Simulation summary

HSE12s gives Ti2Ag (I4/mmm) an average DOS within approximately ±0.4 eV of the Fermi level of 0.481 states/eV per atom. r²SCAN gives As substituting for Ge in MnGaGe (P4/nmm) (1 in 8) an average DOS within approximately ±0.4 eV of the Fermi level of 0.440 states/eV per atom, a degree of spin polarisation around EF of -25.01 %, a net spin magnetization integrated over the cell of 25.54 μ_B and a highest spin moment of any atom of 3.421 μ_B. MS-PBEl gives a Pb-on-Mg substitution (6-fold site) in SrMg₅ (No. 191) (6.67% Pb) an average DOS within approximately ±0.4 eV of the Fermi level of 0.489 states/eV per atom. rVV10 predicts that an In-on-Sn substitution (site 1 of 2) in MoReSn₂S₈ (No. 1) (1 in 6) has an average DOS within approximately ±0.4 eV of the Fermi level of 0.413 states/eV per atom. r²SCAN predicts that Sr₂CuSi (No. 160) has an average DOS within approximately ±0.4 eV of the Fermi level of 0.596 states/eV per atom. GGA-PBEsol predicts that a neutral vacancy on the Si sublattice (5-fold site) in Ba₂Al₄Si₃Ge (No. 115) (30-atom cell) has an average DOS within approximately ±0.4 eV of the Fermi level of 0.372 states/eV per atom. r2SCAN+SOC predicts that a Ga-on-In substitution in Mg₄Ag₃In (No. 123) (1 in 4) has an average DOS within approximately ±0.4 eV of the Fermi level of 0.257 states/eV per atom. HSE gives MgPdNiO₄ (No. 74) an average DOS within approximately ±0.4 eV of the Fermi level of 0.001 states/eV per atom and a highest spin moment of any atom of 1.732 μ_B. HSEsol predicts that SnSi₃C (No. 8) has an average DOS within approximately ±0.4 eV of the Fermi level of 0.125 states/eV per atom. GGA-PBEsol predicts that MgZr₃ (No. 123) has an average DOS within approximately ±0.4 eV of the Fermi level of 1.014 states/eV per atom. r²SCAN predicts that TaPd₆Al (No. 123) has an average DOS within approximately ±0.4 eV of the Fermi level of 0.207 states/eV per atom. HSE gives a Ga-on-C substitution in B₆C (No. 166) (12.5% Ga) an average DOS within approximately ±0.4 eV of the Fermi level of 0.045 states/eV per atom.